Computed values

According to r2SCAN+rVV10, La4GeBr5 (C2/m, No. 12) has a formation energy per atom of -1.8 eV atom⁻¹.

At the r2SCAN+rVV10, for the best-conducting or the mean polarisation level, NaTi2CO2 (P-3m1, No. 164) shows a photon energy at which the interband ε2 reaches 1 for the best-conducting or the mean polarization of 1.55 eV and a lowest plasmon energy (best-conducting or mean polarization) of 1.48 eV.

At the r2SCAN level, Sc2RuIn (P4/mmm, No. 123) shows an electrical resistivity at 300 K of 14 uOhm cm.

At the r2SCAN+D4 level, Zn2(TeO3)Cl2 (P21/c) shows a magnetic moment of 0.0 μB/atom.

According to r2SCAN, Y3As2Te (P-3m1, No. 164) has an electrical resistivity at 300 K of 20 uOhm cm.

At the a learned potential, quasi-harmonic to first order, on a structure that the potential relaxed and DFT didn't level, Li2LaIn (Fm-3m, No. 225) shows a coefficient of linear thermal expansion parallel to c at room temperature (machine learning force field) of 17.3 ppm/°C.

According to PET-MAD, anharmonic (SCPH), static frequency at 300 K (on a structure that the potential relaxed and DFT didn't), NaSnSb (P63mc, No. 186) (temperature: 300) has a static frequency of the lowest Γ-point optical phonon at room temperature from SCPH with a machine-learned potential of 8 cm⁻¹.

According to r2SCAN, BiF5 (bismuth pentafluoride) (I4/m, No. 87) has a formation energy per atom of -1.9 eV atom⁻¹.

At the r2SCAN+rVV10 level, HgSiSe3 (P21) shows a formation energy per atom of -0.4 eV atom⁻¹.

According to HSE06, Na2HfH6 (P-62m, No. 189) has a theoretical Eg (direct) of 5.10 eV.

According to r2SCAN, CsNd2CuSe4 (Cmcm) has a formation energy per atom of -1.8 eV atom⁻¹.

At the r2SCAN+rVV10 level, LiPdSb (F-43m) shows a formation energy per atom of -0.5 eV atom⁻¹.